Simulation summary

crystal & space group & system & functional & remark & result \\
\hline
K2NaAlF6 & Fm-3m & V(F)⁰ center, supercell size: 40 atoms, reference: pure elements & SevenNet-0+D3(BJ) (machine-learned potential) & - & defect formation energy 4.97 eV \\
tetragonal ZrO2 (100) & - & 7.2 Å slab & vdW-DF-cx & - & ionization energy 6.14 eV \\
VNbO4 & P21/c & v(Nb)⁰ center, supercell size: 36 atoms, reference: pure elements & DFT-r2SCAN & doubtful: it includes the strain energy of another functional's geometry & defect formation energy 5.68 eV \\
MgSe & - & (11-20)-cut slab, thickness: approx. 8 Å & DFT-PBEsol & - & calculated smallest direct gap 2.842 eV \\
A15 Mo3Ga & - & - & DFT (LDA) & - & density of states within about 0.4 eV of the Fermi level 0.464 states/eV per atom \\
TiNiGe2 (100) & Pmn21 & 5.8 Å slab & DFT (LDA) & - & density of states within about 0.2 eV of the Fermi level 0.796 states/eV per atom \\
YScPt2Bi2 & P-4m2 & Se(Bi) center (site 2 of 2), substitution level 1/8 & DFT-r2SCAN & doubtful & substitution energy 0.39 eV \\
IrCo2Ni & P3m1 & - & revPBE & doubtful: it includes the strain energy of another functional's geometry & energy of formation 0.08 eV/atom \\
B4N2PAs (11-20) & P3m1 & 7.4 Å slab & DFT-r2SCAN & doubtful: the cells may differ in a second way, such as a distortion that only some of them made, so their differences needn't come from the stated change & calculated band gap 0.82 eV \\
OsRhAl2 (110) & Fm-3m & 8.4 Å slab & DFT-PBEsol & - & surface energy 2.59 J/m2 \\
BiSb3Se3Te3 & Cm & two-dimensional crystal, 2-layer-thick film & DFT (LDA) & - & electron affinity 5.04 eV \\
Al3InAs2Sb2 & Fmm2 & - & DFT-PBEsol & - & mean distance from Al to its 4 nearest neighbours 2.567 Å \\